Formula	Symmetry	System	Method	Remark	Result
M'-LuTaO4	P2/c	Sb substituting for Lu, 1 in 4	HSE06	-	theoretical maximum gap around the Fermi energy 3.842 eV; theoretical occupied-unoccupied gap 3.842 eV
FeSeS	P213	neutral Se vacancy, 24-atom cell	HSE06	-	theoretical maximum gap around the Fermi energy 1.362 eV; theoretical occupied-unoccupied gap 1.362 eV; net μ_spin per cell 6 Bohr magnetons; largest on-site spin moment 2.066 Bohr magnetons
cubic Li2S	-	Cd incorporated on the Li sublattice, substitution level 1/32	PBEsol	-	theoretical maximum gap around the Fermi energy 2.784 eV; theoretical occupied-unoccupied gap 0.148 eV
Li4NaNBr2	R-3m	neutral Na vacancy defect, supercell of 32 atoms	SCAN	doubtful: the moment doesn't fit the electron count, so bands are partly filled on this k-mesh	theoretical maximum gap around the Fermi energy 2.561 eV; theoretical occupied-unoccupied gap 0.000 eV